Simulation summary

DFT-HSE06 predicts that Y3PSb2 in I4/mmm has a calculated band gap Eg of 0.00 eV.
AFQMC predicts that davemaoite (CaSiO3) in Pm-3m, No. 221 has a cohesive energy Ec of 6.088 eV atom⁻¹.
DFT-r2SCAN predicts that Mg2Sn2SbPAs2 in P1 (1 + 1 superlattice) has a volume of 28.5 Å³/atom.
PET-MAD-S 1.6 (machine-learned potential) gives Nb2V2Pt in P2/m, No. 10 (1 + 1 superlattice) an arithmetic mean of the Voigt and Reuss shear moduli of 57.31 GPa, an aggregate Young's modulus Y (VRH) of 154.4 GPa, a VRH Poisson's ratio of 0.347, a speed of sound (longitudinal, polycrystalline) of 4.876 km s⁻¹, a transverse acoustic velocity vT in polycrystalline form of 2.362 km s⁻¹ and an elastic Debye temperature θD of 316.2 K.
DFT-PBEsol gives Ag2AlGaS4 in P3m1 (1 + 1 superlattice) a me* of 0.32 m_e.
DFT-HSE06 predicts that Ba2Sr2AgAuO4F2 in C2/m, No. 12 (4 + 4 superlattice) has a volume of 21.2 Å³/atom.
MS1 gives a sheet of SiS2 (remark: doubtful: it includes the strain energy of another functional's geometry) a formation energy of -0.57 eV atom⁻¹.
DFT-PBEsol predicts that Cu3Ni3C2 in R32, No. 155 (1 + 1 superlattice) has a formation energy of 0.27 eV atom⁻¹.